Within PBE, SnSiGe [Cm, monoclinic] (+1.6% equibiaxial strain in (100), other strain components zero) is found to have an elastic strain energy of 5.702 meV atom⁻¹ and an average in-plane normal stress (+ tensile, − compressive) of 2.092 GPa.

AlIn$_{3}$N$_{4}$ [Cm, monoclinic] (+1.5% equibiaxial strain in (001), other strain components zero) was studied in TPSS, where its elastic strain energy equals 5.581 meV atom⁻¹ and its average in-plane normal stress (+ tensile, − compressive) equals 4.534 GPa.

Within PBEsol, Al$_{2}$InLa$_{2}$Sb [Imm2, orthorhombic] ((001) biaxial strain, ε = -1%) is found to have an elastic strain energy of 1.885 meV atom⁻¹ and an average in-plane normal stress (+ tensile, − compressive) of -1.102 GPa.

Within AM05, In$_{4}$O$_{4}$SeS [P-6m2, hexagonal] ((0001) biaxial strain, ε = -0.5%) is found to have an elastic strain energy of 0.477 meV atom⁻¹ and an average in-plane normal stress (+ tensile, − compressive) of -0.992 GPa.

Within PET-OMAD-S (machine-learned potential), a two-dimensional (2D) nanosheet of PtSnSe$_{4}$ (strained +0.5% along both in-plane axes) is found to have an elastic strain energy of 0.490 meV atom⁻¹ and an average in-plane stress σ$_{2D}$ (+ tensile, − compressive) of 0.382 N/m.

Within LDA, Mg2CdZnS4 [I-42m] (+1.2% biaxial strain in the (001) plane) is found to have an elastic strain energy of 1.171 meV atom⁻¹ and an average in-plane normal stress (+ tensile, − compressive) of 0.706 GPa.

Within PET-OMat-S (machine-learned potential), AlCoPtNi [Pmmm] (+2% uniaxial strain along [001]) is found to have an elastic strain energy of 1.783 meV atom⁻¹ and a stress along the uniaxial loading direction (positive for tension) of 2.191 GPa.

Within PET-OMAD-S (machine-learned potential), Ni$_{4}$SiGe$_{3}$ [Pm, monoclinic] (uniaxial strain ∥ [010]: -2%) is found to have an elastic strain energy of 0.829 meV atom⁻¹ and a stress along the uniaxial loading direction (positive for tension) of -1.019 GPa.